Relaxed structures from a DFT study of an O vacancy holding one H in amorphous Sn-Zn oxide (Sn:Zn = 1:1)

They can include metastable forms and reference structures, such as a clean host or a free molecule. Learned potentials proposed many of the starting structures, and made any amorphous part.

A periodic cell (HO92Sn31Zn31, charge +1), relaxed in r2SCAN:
155
Lattice="12.501 0 0 0 12.501 0 0 0 12.501" pbc="T T T"
Zn 2.77 0.555 0.212
Zn 5.13 3.066 0.252
Zn 0.912 9.224 0.315
O 5.724 1.103 0.431
O 10.281 3.873 0.376
Zn 10.3 9.439 0.422
O 1.195 7.137 0.604
Zn 4.597 10.623 0.7
O 11.135 0.481 0.799
O 8.151 5.534 0.781
O 3.35 2.297 0.879
Sn 11.857 2.585 0.86
Zn 2.348 3.938 0.976
Sn 7.257 12.457 1.144
Sn 8.489 3.514 1.177
O 0.443 4.233 1.155
O 8.61 1.507 1.348
O 4.604 7.253 1.357
O 2.589 9.378 1.447
O 11.924 9.968 1.493
O 10.776 6.703 1.611
O 6.312 10.695 1.629
Zn 6.516 6.988 1.68
Sn 0.203 11.953 1.718
O 0.881 1.405 1.823
O 3.715 12.114 1.751
O 7.911 8.271 1.946
O 8.835 11.45 1.994
Sn 0.1 5.989 2.08
Sn 2.842 7.494 2.183
O 5.303 3.214 2.262
Sn 4.625 1.278 2.432
O 2.419 5.459 2.388
Sn 9.963 0.611 2.598
O 11.039 2.368 2.729
Zn 9.373 7.371 2.899
Zn 3.022 10.624 2.891
O 6.488 0.611 3.006
Sn 7.638 9.944 3.003
O 8.263 3.825 3.132
O 0.88 7.533 3.173
O 1.396 11.527 3.308
O 6.412 6.061 3.445
Zn 11.3 9.71 3.404
O 11.389 11.845 3.403
Zn 0.458 2.188 3.575
O 11.709 5.05 3.587
Sn 6.254 4.144 3.703
O 9.503 9.235 3.817
Zn 9.807 4.524 4.105
O 3.241 8.12 4.091
Zn 2.915 4.817 4.184
O 3.921 1.225 4.307
O 4.279 10.704 4.326
O 9.318 1.013 4.429
O 6.635 8.736 4.505
O 1.48 3.468 4.583
O 9.16 6.387 4.577
O 7.714 11.201 4.67
Sn 7.373 0.703 4.914
O 6.524 2.58 4.917
O 4.605 4.43 4.943
O 0.024 9.589 5.031
Sn 0.352 11.696 5.032
Zn 7.24 6.813 5.072
Sn 1.293 7.828 5.156
O 0.165 1.216 5.267
Sn 0.144 4.83 5.332
Sn 4.739 8.944 5.274
O 1.988 5.894 5.65
Zn 8.564 9.681 5.596
O 10.773 3.818 5.692
Sn 3.923 12.2 5.677
Zn 4.497 2.596 5.817
O 12.15 6.786 5.844
Zn 10.619 1.114 5.866
Zn 10.25 6.888 6.097
O 2.055 11.442 6.143
O 5.866 0.122 6.268
O 5.142 7.392 6.452
Zn 1.372 2.159 6.594
Zn 7.325 3.355 6.602
O 7.325 5.398 6.631
O 2.522 8.584 6.559
O 11.542 11.785 6.586
O 8.149 1.554 6.668
O 9.896 8.717 6.695
O 3.242 1.347 6.811
Zn 5.194 5.365 6.777
O 4.596 10.421 6.886
Zn 11.423 9.855 6.96
O 0.452 3.974 7.143
O 7.513 9.658 7.25
O 5.45 3.441 7.285
Sn 10.857 3.73 7.71
Zn 1.863 5.373 7.749
Sn 6.405 11.213 7.658
O 10.688 1.648 7.769
O 10.177 5.744 7.814
Sn 2.195 10.168 7.753
Zn 3.927 7.664 7.961
O 8.841 3.534 8.284
O 3.813 5.781 8.275
O 0.346 9.728 8.256
Zn 12.046 0.154 8.418
O 8.015 12.063 8.537
Sn 8.698 1.478 8.619
O 1.001 1.553 8.61
Sn 8.204 5.498 8.561
Sn 9.016 8.918 8.556
Zn 3.011 1.14 8.799
O 10.225 10.598 8.914
O 2.479 3.67 8.999
O 7.836 7.374 8.953
O 2.721 11.655 9.009
Zn 5.68 3.02 9.079
O 3.31 9.065 9.079
O 0.895 6.329 9.196
Zn 11.418 6.373 9.284
O 10.718 8.16 9.435
O 5.52 11.555 9.412
O 11.591 3.976 9.533
O 6.47 4.847 9.476
O 7.014 1.792 9.732
O 4.367 1.884 10.038
Sn 0.783 3.088 9.98
Sn 3.589 4.917 10.128
O 7.875 9.711 10.092
O 12.434 11.819 10.145
Sn 11.837 9.803 10.153
Sn 3.948 10.58 10.215
O 9.674 0.781 10.259
Sn 8.861 11.414 10.353
O 8.826 5.44 10.663
Sn 5.765 0.615 10.837
O 3.132 6.742 10.905
Sn 1.145 6.401 11.193
Zn 7.76 8.157 11.156
Zn 11.279 0.374 11.286
O 11.684 6.118 11.319
O 1.854 4.436 11.379
Sn 6.93 5.148 11.42
O 0.062 2.02 11.533
O 4.854 4.59 11.603
O 10.334 10.815 11.598
H 0.856 11.786 11.597
O 4.082 12.078 11.557
O 7.363 12.059 11.64
O 4.59 9.461 11.683
O 6.398 7.024 11.825
Zn 4.526 7.573 11.942
O 9.442 7.987 12.09
O 7.078 3.346 12.283
Sn 9.955 6.062 12.309
O 1.319 11.681 12.486

A periodic cell (HO92Sn31Zn31, charge +1), relaxed in HSE06:
155
Lattice="12.501 0 0 0 12.501 0 0 0 12.501" pbc="T T T"
O 1.314 11.716 0.002
Zn 2.805 0.54 0.201
Zn 5.13 3.061 0.248
Zn 0.898 9.216 0.334
O 5.737 1.097 0.409
O 10.276 3.869 0.384
Zn 10.319 9.457 0.386
O 1.162 7.114 0.617
Zn 4.652 10.654 0.659
O 11.131 0.494 0.807
O 8.159 5.536 0.777
O 3.358 2.284 0.897
Sn 11.845 2.59 0.864
Zn 2.331 3.916 1.005
Sn 7.275 12.477 1.131
Sn 8.491 3.528 1.178
O 0.429 4.232 1.179
O 8.611 1.525 1.353
O 4.582 7.242 1.365
O 2.559 9.342 1.466
O 11.919 10.001 1.492
O 10.768 6.684 1.623
O 6.342 10.72 1.616
Zn 6.484 7 1.723
Sn 0.195 11.98 1.72
O 3.746 12.107 1.74
O 0.857 1.426 1.83
O 7.877 8.281 1.967
O 8.835 11.478 2
Sn 0.087 5.984 2.092
Sn 2.83 7.478 2.199
O 5.311 3.194 2.264
Sn 4.641 1.266 2.427
O 2.422 5.455 2.399
Sn 9.96 0.624 2.599
O 11.024 2.371 2.723
Zn 9.355 7.384 2.899
Zn 3.009 10.627 2.864
O 6.501 0.618 2.993
Sn 7.642 9.965 2.997
O 8.255 3.843 3.122
O 0.885 7.506 3.185
O 1.391 11.546 3.295
Zn 11.293 9.75 3.406
O 11.395 11.872 3.403
O 6.402 6.035 3.465
Zn 0.432 2.202 3.585
O 11.717 5.055 3.603
Sn 6.248 4.125 3.7
O 9.495 9.254 3.798
Zn 9.801 4.549 4.113
O 3.24 8.105 4.099
Zn 2.907 4.816 4.207
O 3.95 1.194 4.295
O 4.254 10.686 4.321
O 9.315 1.001 4.429
O 6.627 8.751 4.498
O 1.461 3.474 4.604
O 9.154 6.407 4.587
O 7.71 11.207 4.656
Sn 7.375 0.702 4.906
O 6.546 2.578 4.913
O 4.607 4.403 4.938
O 0.041 9.599 5.014
Sn 0.374 11.691 5.027
Zn 7.227 6.804 5.08
Sn 1.292 7.827 5.155
O 0.176 1.2 5.263
Sn 0.14 4.844 5.346
Sn 4.741 8.942 5.258
Zn 8.552 9.675 5.586
O 10.776 3.863 5.708
O 1.974 5.901 5.659
Sn 3.93 12.181 5.665
Zn 4.516 2.574 5.819
O 12.156 6.796 5.843
Zn 10.626 1.068 5.867
Zn 10.255 6.894 6.109
O 2.067 11.431 6.141
O 5.87 0.102 6.249
O 5.133 7.389 6.427
Zn 1.374 2.164 6.58
Zn 7.325 3.349 6.611
O 7.328 5.394 6.65
O 2.5 8.583 6.56
O 11.564 11.784 6.571
O 8.139 1.539 6.668
O 9.898 8.73 6.695
O 3.247 1.326 6.788
Zn 5.198 5.348 6.794
O 4.616 10.414 6.859
Zn 11.424 9.868 6.977
O 0.448 3.98 7.146
O 5.453 3.428 7.292
O 7.523 9.668 7.253
Sn 6.411 11.211 7.642
Sn 10.858 3.728 7.712
Sn 2.194 10.161 7.749
O 10.683 1.654 7.754
Zn 1.845 5.371 7.772
O 10.181 5.737 7.83
Zn 3.931 7.659 7.939
O 8.85 3.528 8.278
O 3.804 5.78 8.302
O 0.356 9.745 8.266
Zn 12.049 0.166 8.425
O 8.006 12.066 8.531
Sn 8.698 1.476 8.607
O 1.011 1.561 8.615
Sn 8.218 5.495 8.564
Sn 9.027 8.928 8.552
Zn 3.018 1.126 8.78
O 7.874 7.372 8.942
O 10.227 10.605 8.903
O 2.468 3.676 9.035
O 2.738 11.636 8.997
Zn 5.695 3.022 9.094
O 3.331 9.072 9.055
O 0.889 6.32 9.236
Zn 11.411 6.397 9.296
O 10.724 8.189 9.431
O 5.537 11.533 9.398
O 11.596 3.953 9.522
O 6.508 4.84 9.471
O 7.031 1.783 9.734
O 4.388 1.846 10.016
Sn 0.774 3.078 9.984
Sn 3.544 4.937 10.148
O 7.9 9.707 10.086
O 12.431 11.828 10.15
O 9.674 0.773 10.228
Sn 11.845 9.82 10.157
Sn 3.966 10.574 10.192
Sn 8.862 11.416 10.331
O 8.825 5.454 10.673
Sn 5.783 0.602 10.817
O 3.093 6.731 10.95
Zn 7.777 8.134 11.134
Sn 1.114 6.369 11.226
Zn 11.265 0.378 11.289
O 11.659 6.114 11.329
O 1.828 4.426 11.396
Sn 6.934 5.148 11.409
O 0.043 2.04 11.539
O 4.859 4.553 11.543
O 4.11 12.063 11.536
O 10.323 10.837 11.578
H 0.853 11.8 11.618
O 7.376 12.063 11.63
O 4.553 9.46 11.674
O 6.389 7.01 11.795
Zn 4.523 7.573 11.95
O 9.44 7.986 12.112
O 7.075 3.373 12.3
Sn 9.943 6.067 12.323

A periodic cell (HO92Sn31Zn31, charge +1), relaxed in r2SCAN:
155
Lattice="12.501 0 0 0 12.501 0 0 0 12.501" pbc="T T T"
Zn 2.689 0.457 0.215
Zn 5.11 3.083 0.221
O 1.298 11.552 0.169
O 10.279 3.862 0.337
O 5.748 1.125 0.412
Zn 10.49 9.419 0.387
Zn 1.085 9.5 0.389
O 1.213 7.202 0.594
Zn 4.578 10.603 0.722
O 11.152 0.524 0.813
O 3.338 2.271 0.839
O 8.178 5.555 0.764
Sn 11.86 2.586 0.862
Zn 2.312 3.899 0.965
Sn 8.477 3.521 1.146
Sn 7.261 12.467 1.142
O 0.415 4.259 1.158
O 8.611 1.522 1.327
O 4.576 7.171 1.347
O 2.735 9.395 1.5
O 10.769 6.648 1.621
O 11.948 9.943 1.559
O 6.33 10.689 1.606
Zn 6.47 6.995 1.717
Sn 0.228 11.988 1.768
O 3.748 12.12 1.763
O 0.882 1.465 1.864
O 7.883 8.298 1.86
O 8.837 11.476 2.011
Sn 0.127 6.029 2.071
O 5.286 3.232 2.245
Sn 2.84 7.492 2.19
Sn 4.617 1.294 2.413
O 2.373 5.459 2.4
Sn 9.97 0.64 2.584
O 11.03 2.429 2.749
Zn 9.335 7.359 2.825
Zn 3.015 10.689 2.927
O 6.486 0.619 2.995
Sn 7.654 9.958 2.993
O 8.262 3.838 3.103
O 0.876 7.563 3.199
Zn 11.285 9.71 3.421
O 1.411 11.597 3.392
O 11.382 11.869 3.415
O 6.402 6.063 3.452
Zn 0.494 2.2 3.599
Sn 6.256 4.141 3.692
O 11.735 5.189 3.672
O 9.48 9.198 3.816
Zn 9.846 4.481 4.069
O 3.259 8.102 4.101
Zn 2.925 4.828 4.18
O 3.93 1.228 4.303
O 4.295 10.71 4.338
O 9.297 1.083 4.393
O 9.14 6.353 4.498
O 6.656 8.74 4.493
O 1.5 3.468 4.648
O 7.736 11.204 4.677
Sn 7.379 0.705 4.903
O 6.531 2.582 4.907
O 4.608 4.433 4.942
O 0.018 9.581 5.026
Zn 7.218 6.798 5.088
Sn 0.316 11.708 5.07
Sn 1.306 7.881 5.167
O 0.148 1.246 5.291
Sn 4.75 8.954 5.278
Sn 0.162 4.839 5.373
O 1.959 5.926 5.621
Zn 8.535 9.653 5.611
Zn 10.624 1.522 5.73
O 10.801 3.723 5.693
Sn 3.917 12.199 5.684
Zn 4.521 2.589 5.808
Zn 10.185 6.906 5.972
O 12.166 6.843 6.127
O 2.041 11.445 6.174
O 5.872 0.146 6.261
O 5.185 7.391 6.434
O 2.573 8.604 6.549
Zn 1.413 2.171 6.581
Zn 7.331 3.338 6.602
O 7.351 5.356 6.599
O 11.555 11.769 6.615
O 8.152 1.557 6.677
O 9.868 8.678 6.75
O 3.267 1.344 6.811
Zn 5.247 5.356 6.794
O 4.626 10.436 6.887
Zn 11.312 9.934 7.06
O 0.463 4.035 7.185
O 5.459 3.43 7.289
O 7.492 9.677 7.274
O 10.701 1.704 7.709
Zn 1.993 5.324 7.723
O 10.216 5.745 7.705
Sn 6.416 11.259 7.655
Sn 10.898 3.778 7.792
Sn 2.162 10.155 7.766
Zn 4 7.694 7.965
Zn 11.902 6.887 8.223
O 0.339 9.507 8.22
Zn 12.032 0.294 8.285
O 8.882 3.538 8.317
O 3.883 5.807 8.281
Sn 8.253 5.483 8.549
O 8.077 12.026 8.545
Sn 8.746 1.463 8.62
O 1.064 1.601 8.569
Sn 8.9 8.868 8.6
Zn 3.039 1.121 8.8
O 7.733 7.332 8.753
O 10.232 10.407 8.948
O 2.526 3.703 9.009
O 2.725 11.64 9.005
Zn 5.715 3.021 9.09
O 1.001 6.377 9.107
O 3.319 9.068 9.076
O 10.733 7.956 9.383
O 5.545 11.551 9.422
O 6.5 4.842 9.47
O 11.608 3.868 9.619
O 7.045 1.763 9.716
O 12.404 11.873 9.891
O 4.395 1.877 10.031
Sn 0.836 3.073 9.999
Sn 3.591 4.971 10.144
O 9.779 0.747 10.219
H 10.737 7.391 10.184
O 7.932 9.666 10.23
Sn 11.982 9.93 10.183
Sn 3.96 10.583 10.216
Sn 8.926 11.411 10.376
O 8.83 5.509 10.642
Sn 5.783 0.611 10.844
O 3.087 6.788 10.893
Sn 1.087 6.435 11.148
Zn 11.481 0.324 11.279
O 11.658 6.278 11.294
O 1.83 4.481 11.366
Sn 6.942 5.214 11.402
O 0.178 1.994 11.578
O 4.858 4.654 11.61
Zn 7.748 8.37 11.613
O 10.435 10.862 11.606
O 4.089 12.073 11.559
O 7.405 12.064 11.639
O 4.61 9.456 11.682
O 6.399 7.078 11.865
Zn 4.498 7.57 11.949
O 9.564 8.003 12.071
O 7.06 3.397 12.259
Sn 9.987 6.019 12.301

A periodic cell (HO92Sn31Zn31, charge +1), relaxed in HSE06:
155
Lattice="12.501 0 0 0 12.501 0 0 0 12.501" pbc="T T T"
Zn 2.76 0.44 0.209
Zn 5.132 3.085 0.21
O 1.338 11.584 0.204
O 10.272 3.875 0.348
O 5.773 1.129 0.37
Zn 10.55 9.462 0.353
Zn 1.128 9.554 0.447
O 1.231 7.205 0.609
Zn 4.621 10.593 0.7
O 11.171 0.55 0.804
O 8.208 5.563 0.766
O 3.372 2.254 0.868
Sn 11.861 2.623 0.856
Zn 2.32 3.866 1.003
O 0.432 4.287 1.117
Sn 7.277 12.479 1.108
Sn 8.484 3.53 1.157
O 8.613 1.535 1.316
O 4.601 7.166 1.355
O 2.778 9.374 1.512
O 10.8 6.676 1.62
O 11.977 9.988 1.553
O 6.371 10.697 1.575
Zn 6.491 6.99 1.757
O 7.905 8.312 1.824
Sn 0.247 12.055 1.764
O 3.811 12.115 1.752
O 0.865 1.529 1.864
O 8.843 11.502 1.991
Sn 0.149 6.029 2.075
O 5.329 3.216 2.239
Sn 2.877 7.479 2.213
Sn 4.646 1.294 2.406
O 2.403 5.455 2.408
Sn 9.973 0.65 2.56
O 11.001 2.427 2.711
Zn 9.366 7.389 2.855
Zn 3.028 10.708 2.908
O 6.505 0.617 2.963
Sn 7.677 9.973 2.962
O 8.263 3.858 3.096
O 0.937 7.554 3.173
Zn 11.3 9.763 3.413
O 1.433 11.637 3.366
O 11.407 11.909 3.393
O 6.426 6.037 3.468
Zn 0.396 2.249 3.62
O 11.782 5.068 3.576
Sn 6.265 4.123 3.695
O 9.49 9.238 3.774
Zn 9.841 4.549 4.064
O 3.293 8.093 4.106
Zn 2.916 4.83 4.218
O 3.97 1.208 4.287
O 4.292 10.705 4.336
O 9.301 1.025 4.382
O 9.177 6.412 4.546
O 6.67 8.748 4.453
O 7.723 11.196 4.644
O 1.482 3.475 4.662
Sn 7.378 0.684 4.873
O 6.56 2.562 4.889
O 4.623 4.404 4.927
O 0.055 9.621 4.991
Zn 7.248 6.775 5.096
Sn 0.366 11.703 5.051
Sn 1.305 7.869 5.152
Sn 4.78 8.955 5.247
O 0.157 1.22 5.285
Sn 0.155 4.885 5.343
Zn 8.515 9.636 5.587
O 10.8 3.844 5.654
O 1.985 5.933 5.659
Sn 3.925 12.195 5.668
Zn 10.602 1.114 5.809
Zn 4.53 2.57 5.804
O 12.16 6.834 5.812
Zn 10.26 6.92 6.081
O 5.874 0.125 6.235
O 2.061 11.447 6.165
O 5.197 7.399 6.399
Zn 1.41 2.229 6.539
O 2.541 8.601 6.54
O 11.51 11.801 6.547
Zn 7.33 3.29 6.598
O 7.337 5.312 6.574
O 8.156 1.487 6.664
O 9.857 8.712 6.744
O 3.258 1.333 6.784
Zn 5.226 5.334 6.784
O 4.631 10.43 6.861
Zn 11.309 9.945 7.075
O 0.434 4.05 7.151
O 5.463 3.408 7.286
O 7.484 9.692 7.263
Sn 6.409 11.258 7.634
O 10.688 1.681 7.706
Sn 10.862 3.727 7.661
Sn 2.195 10.153 7.745
Zn 1.875 5.431 7.764
O 10.19 5.712 7.772
Zn 4.03 7.697 7.93
O 0.351 9.679 8.22
Zn 12.06 0.304 8.297
O 8.863 3.505 8.264
O 3.854 5.818 8.28
Sn 8.223 5.467 8.503
O 8.058 12.012 8.542
Sn 8.719 1.447 8.611
O 1.046 1.647 8.573
O 7.704 7.314 8.627
Sn 8.88 8.851 8.576
Zn 3.016 1.118 8.776
O 10.232 10.4 8.946
O 2.486 3.745 9.003
O 3.347 9.072 9.049
O 2.742 11.627 8.995
Zn 5.709 3.01 9.09
Zn 11.45 6.18 9.311
O 0.91 6.349 9.257
O 5.555 11.535 9.401
O 11.604 3.993 9.49
O 6.535 4.822 9.46
O 10.492 7.909 9.563
O 7.039 1.75 9.709
O 12.385 11.927 9.926
O 4.394 1.847 10.006
Sn 0.805 3.132 9.97
Sn 3.585 4.971 10.123
O 9.733 0.741 10.198
O 7.953 9.628 10.238
Sn 12.005 9.983 10.157
Sn 3.981 10.573 10.19
Sn 8.912 11.391 10.351
H 10.204 7.92 10.512
O 8.857 5.526 10.635
Sn 5.785 0.596 10.819
O 3.133 6.767 10.917
Sn 1.171 6.402 11.249
Zn 11.41 0.369 11.278
O 1.876 4.452 11.382
Sn 6.974 5.212 11.377
O 11.72 6.099 11.36
O 0.073 2.092 11.523
O 4.892 4.612 11.531
O 4.12 12.051 11.535
O 10.395 10.897 11.6
O 7.4 12.051 11.614
Zn 7.778 8.385 11.685
O 4.595 9.45 11.66
O 6.438 7.061 11.848
Zn 4.548 7.566 11.955
O 9.64 7.996 12.04
O 7.085 3.43 12.269
Sn 9.999 6.005 12.336

A periodic cell (HO92Sn31Zn31, charge +1), relaxed in r2SCAN:
155
Lattice="12.501 0 0 0 12.501 0 0 0 12.501" pbc="T T T"
Zn 2.719 0.45 0.224
Zn 5.095 3.1 0.211
O 1.314 11.574 0.152
O 10.289 3.893 0.336
O 5.757 1.131 0.399
Zn 1.139 9.542 0.355
Zn 10.485 9.455 0.442
O 1.271 7.127 0.718
Zn 4.588 10.592 0.735
O 11.181 0.497 0.76
Sn 11.861 2.592 0.814
O 8.169 5.56 0.757
O 3.357 2.248 0.873
Sn 8.486 3.524 1.127
O 0.493 4.218 1.127
Sn 7.271 12.462 1.112
O 8.622 1.519 1.285
Zn 2.354 3.782 1.328
O 4.579 7.139 1.341
O 2.753 9.377 1.509
O 11.992 9.954 1.546
O 10.793 6.662 1.631
O 6.346 10.685 1.593
Zn 6.468 6.977 1.737
O 0.888 1.487 1.844
Sn 0.251 12.003 1.761
O 3.767 12.106 1.772
O 7.87 8.26 1.917
O 8.857 11.457 1.955
Sn 0.131 5.973 2.07
Sn 2.85 7.459 2.209
O 5.277 3.231 2.251
Sn 4.649 1.276 2.417
Sn 9.974 0.619 2.54
O 2.421 5.403 2.491
O 11.022 2.391 2.691
Zn 9.363 7.373 2.864
Zn 3.019 10.673 2.934
O 6.515 0.616 2.975
Sn 7.662 9.948 2.979
O 8.254 3.829 3.084
O 0.907 7.499 3.211
Zn 11.315 9.706 3.405
O 1.428 11.616 3.388
O 11.394 11.871 3.393
O 6.401 6.049 3.469
Zn 0.415 2.222 3.59
O 11.735 5.004 3.572
Sn 6.261 4.127 3.699
O 9.505 9.223 3.783
Zn 9.811 4.519 4.051
O 3.279 8.082 4.11
O 3.953 1.224 4.304
Zn 2.946 4.813 4.266
O 4.302 10.705 4.342
O 9.296 1.054 4.354
O 9.168 6.368 4.538
O 6.664 8.737 4.506
O 1.489 3.449 4.64
O 7.735 11.2 4.644
Sn 7.384 0.691 4.894
O 6.532 2.561 4.905
O 4.635 4.416 4.975
O 0.035 9.583 5.016
Zn 7.246 6.799 5.081
Sn 0.319 11.723 5.059
Sn 1.312 7.848 5.163
O 0.1 1.251 5.284
Sn 0.147 4.846 5.322
Sn 4.761 8.947 5.281
O 10.748 3.716 5.647
Zn 8.53 9.667 5.597
Zn 10.576 1.48 5.73
O 1.995 5.896 5.68
Sn 3.919 12.203 5.683
Zn 4.512 2.577 5.832
O 12.151 6.79 5.821
Zn 10.244 6.908 6.053
O 2.047 11.453 6.154
O 5.874 0.136 6.261
O 5.183 7.392 6.451
Zn 1.369 2.179 6.579
Zn 7.307 3.305 6.607
O 7.315 5.334 6.57
O 2.557 8.601 6.55
O 11.612 11.704 6.638
O 8.187 1.539 6.656
O 9.861 8.699 6.684
O 3.229 1.352 6.809
Zn 5.211 5.356 6.797
Zn 11.415 9.804 6.931
O 4.605 10.433 6.893
O 0.411 4.023 7.141
O 5.45 3.426 7.309
O 7.498 9.694 7.263
O 10.698 1.694 7.718
Sn 10.836 3.756 7.69
Zn 1.957 5.325 7.658
O 10.146 5.737 7.746
Sn 2.175 10.181 7.749
Sn 6.398 11.243 7.665
Zn 4.026 7.723 7.977
O 0.385 9.419 8.206
Zn 12.023 0.237 8.312
O 8.845 3.528 8.301
O 3.816 5.843 8.29
Sn 8.173 5.488 8.499
Sn 8.728 1.464 8.63
O 0.983 1.636 8.606
H 0.808 7.504 8.628
Sn 8.952 8.862 8.565
O 8.011 12.066 8.568
O 7.724 7.352 8.702
Zn 2.983 1.165 8.809
O 10.171 10.519 8.845
O 2.492 3.725 8.953
O 0.841 6.597 9.003
O 2.718 11.67 8.989
Zn 5.67 3.045 9.122
O 3.304 9.088 9.074
Zn 11.25 6.248 9.383
O 10.678 8.095 9.441
O 5.52 11.552 9.424
O 11.588 4.122 9.494
O 6.484 4.856 9.467
O 7.036 1.802 9.737
O 12.438 11.717 9.878
O 4.369 1.879 10.034
Sn 0.772 3.196 9.965
Sn 11.79 9.789 10.023
O 9.808 0.729 10.206
Sn 3.491 5.024 10.156
O 7.929 9.672 10.178
Sn 3.928 10.605 10.223
Sn 8.923 11.407 10.342
O 8.844 5.552 10.628
Sn 5.778 0.616 10.828
O 3.113 6.895 10.859
O 1.662 4.729 11.147
Zn 11.556 0.24 11.245
Sn 1.107 6.781 11.211
O 11.705 6.17 11.339
Sn 6.937 5.226 11.391
O 0.096 2.054 11.484
Zn 7.76 8.366 11.522
O 10.473 10.762 11.523
O 4.819 4.647 11.564
O 4.086 12.09 11.56
O 7.412 12.064 11.615
O 4.608 9.482 11.679
O 6.408 7.09 11.835
Zn 4.526 7.6 11.958
O 9.519 8.049 12.179
O 7.043 3.419 12.257
Sn 9.965 6.092 12.32

A periodic cell (HO92Sn31Zn31, charge +1), relaxed in HSE06:
155
Lattice="12.501 0 0 0 12.501 0 0 0 12.501" pbc="T T T"
Zn 2.763 0.439 0.221
Zn 5.094 3.098 0.219
O 1.323 11.613 0.173
O 10.285 3.892 0.334
O 5.773 1.126 0.38
Zn 10.507 9.458 0.409
Zn 1.141 9.587 0.353
O 8.185 5.561 0.75
O 1.263 7.091 0.725
Zn 4.637 10.611 0.697
O 11.182 0.516 0.766
Sn 11.854 2.606 0.812
O 3.369 2.231 0.915
Sn 8.494 3.541 1.131
O 0.488 4.22 1.136
Sn 7.29 12.482 1.103
O 8.622 1.539 1.297
O 4.557 7.134 1.345
Zn 2.332 3.743 1.397
O 2.737 9.354 1.506
O 11.99 9.995 1.534
O 10.797 6.652 1.628
O 6.377 10.71 1.583
Zn 6.428 6.996 1.791
Sn 0.252 12.044 1.761
O 3.808 12.097 1.767
O 0.857 1.523 1.867
O 7.836 8.265 1.943
O 8.861 11.489 1.961
Sn 0.13 5.972 2.073
Sn 2.832 7.451 2.212
O 5.292 3.208 2.264
Sn 4.668 1.264 2.422
Sn 9.974 0.64 2.545
O 2.425 5.402 2.513
O 10.991 2.41 2.675
Zn 9.357 7.386 2.856
Zn 3.026 10.667 2.906
O 6.532 0.623 2.968
Sn 7.673 9.968 2.968
O 8.25 3.849 3.077
O 0.911 7.497 3.213
Zn 11.31 9.754 3.394
O 1.436 11.62 3.363
O 11.412 11.905 3.385
O 6.386 6.019 3.492
Zn 0.334 2.257 3.619
O 11.76 5.017 3.571
Sn 6.262 4.105 3.705
O 9.503 9.246 3.753
Zn 9.814 4.543 4.055
O 3.278 8.078 4.106
O 3.99 1.194 4.303
Zn 2.939 4.817 4.298
O 9.312 1.007 4.376
O 4.273 10.687 4.352
O 9.165 6.395 4.54
O 6.657 8.746 4.51
O 7.721 11.197 4.628
O 1.462 3.463 4.656
Sn 7.389 0.682 4.887
O 6.575 2.558 4.91
O 4.639 4.382 4.978
O 0.043 9.615 5.009
Sn 0.362 11.718 5.038
Zn 7.244 6.784 5.083
Sn 1.312 7.853 5.155
O 0.123 1.225 5.284
Sn 0.138 4.872 5.337
Sn 4.757 8.941 5.273
Zn 8.485 9.638 5.581
O 10.779 3.864 5.662
O 1.984 5.913 5.689
Sn 3.927 12.188 5.681
Zn 10.57 1.078 5.848
Zn 4.54 2.552 5.845
O 12.159 6.818 5.814
Zn 10.249 6.907 6.068
O 5.88 0.116 6.246
O 2.048 11.454 6.164
O 5.164 7.391 6.439
O 2.538 8.61 6.54
Zn 1.374 2.195 6.555
Zn 7.33 3.285 6.623
O 7.316 5.332 6.586
O 11.539 11.768 6.559
O 8.191 1.484 6.667
O 9.851 8.713 6.671
O 3.239 1.332 6.795
Zn 5.224 5.331 6.812
Zn 11.388 9.85 6.92
O 4.612 10.435 6.881
O 0.429 4.03 7.147
O 5.473 3.403 7.32
O 7.497 9.707 7.271
O 10.69 1.69 7.731
Sn 10.833 3.745 7.659
Zn 1.948 5.319 7.67
Sn 2.185 10.175 7.745
Sn 6.401 11.248 7.659
O 10.138 5.734 7.766
Zn 4.021 7.705 7.968
O 0.373 9.489 8.181
Zn 12.035 0.255 8.337
O 8.842 3.517 8.268
O 3.803 5.829 8.315
Sn 8.184 5.487 8.499
Sn 8.963 8.871 8.55
Sn 8.719 1.465 8.64
O 0.988 1.644 8.606
H 0.802 7.508 8.645
O 7.997 12.071 8.581
O 7.76 7.352 8.699
Zn 2.984 1.159 8.798
O 10.174 10.531 8.82
O 2.492 3.711 8.993
O 0.833 6.61 9.025
O 2.726 11.65 8.987
Zn 5.677 3.044 9.142
O 3.315 9.09 9.058
Zn 11.235 6.257 9.381
O 10.684 8.125 9.43
O 5.532 11.537 9.416
O 11.575 4.101 9.461
O 6.519 4.847 9.468
O 7.052 1.8 9.756
O 12.43 11.722 9.885
O 4.391 1.836 10.021
Sn 0.751 3.201 9.953
Sn 11.79 9.802 10.006
O 9.797 0.721 10.196
Sn 3.447 5.035 10.178
O 7.955 9.668 10.165
Sn 3.945 10.597 10.203
Sn 8.923 11.404 10.328
O 8.844 5.557 10.634
Sn 5.795 0.601 10.82
O 3.079 6.891 10.884
O 1.613 4.746 11.125
Zn 11.54 0.255 11.248
Sn 1.079 6.782 11.227
O 11.683 6.184 11.331
Sn 6.945 5.222 11.385
O 0.077 2.081 11.481
O 4.814 4.611 11.515
Zn 7.768 8.333 11.482
O 10.47 10.759 11.491
O 4.117 12.067 11.549
O 7.426 12.061 11.612
O 4.59 9.476 11.662
O 6.399 7.071 11.801
Zn 4.523 7.595 11.961
O 9.508 8.043 12.201
O 7.039 3.446 12.284
Sn 9.96 6.096 12.326
